Calculated properties

Crystal & Space group & Case & Theory & Remark & Result \\
\hline
wurtzite BeO & P63mc & N on O's site, neutral, 1 unpaired electron & HSE06 & - & minimum principal value of the onsite force-constant tensor Φ$_{ii}$ of the nitrogen atom 15.6 eV/Å²; intermediate principal value of the onsite force-constant tensor Φ$_{ii}$ of the nitrogen atom 22.4 eV/Å²; N self-force constant along the stiffest principal axis 22.4 eV/Å² \\
α-Ge & - & nitrogen at a substitutional site, q = -1 & PBEsol & from a small supercell, whose images affect the defect strongly; the host's gap nearly or wholly closes in this functional; the force constants are rough & onsite force constant Φ$_{ii}$ of the nitrogen atom along any direction 6.5 eV/Å² \\
beta-Ga$_{2}$O$_{3}$ & - & nitrogen on the oxygen site, 3-coordinated O site next to two Ga_tet, uncharged, spin-polarized with N↑ − N↓ = 1 & HSE06 & - & minimum principal value of the onsite force-constant tensor Φ$_{ii}$ of the nitrogen atom 6.3 eV/Å²; intermediate principal value of the onsite force-constant tensor Φ$_{ii}$ of the nitrogen atom 24.1 eV/Å²; N self-force constant along the stiffest principal axis 25.5 eV/Å² \\
diamond (C) & - & nitrogen at a substitutional site, charge state q = 0, spin S = 1/2 & PBEsol & from a small supercell, whose images affect the defect strongly & minimum principal value of the onsite force-constant tensor Φ$_{ii}$ of the nitrogen atom 26.8 eV/Å²; intermediate principal value of the onsite force-constant tensor Φ$_{ii}$ of the nitrogen atom 45.6 eV/Å²; N self-force constant along the stiffest principal axis 45.6 eV/Å² \\
monoclinic HfO$_{2}$ & - & nitrogen on the oxygen site, O_3c site, charge state q = -1 & r2SCAN & - & minimum principal value of the onsite force-constant tensor Φ$_{ii}$ of the nitrogen atom 5.2 eV/Å²; intermediate principal value of the onsite force-constant tensor Φ$_{ii}$ of the nitrogen atom 20.6 eV/Å²; N self-force constant along the stiffest principal axis 37.5 eV/Å² \\
diamond cubic Si & - & nitrogen at a substitutional site, charge state -1, N relaxed off-center & r2SCAN & - & minimum principal value of the onsite force-constant tensor Φ$_{ii}$ of the nitrogen atom 4.5 eV/Å²; intermediate principal value of the onsite force-constant tensor Φ$_{ii}$ of the nitrogen atom 19.8 eV/Å²; N self-force constant along the stiffest principal axis 19.8 eV/Å² \\
rutile GeO$_{2}$ & P4$_{2}$/mnm & nitrogen on the oxygen site, q = -1 & r2SCAN & - & minimum principal value of the onsite force-constant tensor Φ$_{ii}$ of the nitrogen atom 7.0 eV/Å²; intermediate principal value of the onsite force-constant tensor Φ$_{ii}$ of the nitrogen atom 33.1 eV/Å²; N self-force constant along the stiffest principal axis 47.6 eV/Å² \\
periclase (MgO) & - & nitrogen interstitial defect, q = -1 & r2SCAN & rough, as an atom is too loosely held to be harmonic & minimum principal value of the onsite force-constant tensor Φ$_{ii}$ of the nitrogen atom 14.1 eV/Å²; intermediate principal value of the onsite force-constant tensor Φ$_{ii}$ of the nitrogen atom 23.2 eV/Å²; N self-force constant along the stiffest principal axis 38.2 eV/Å² \\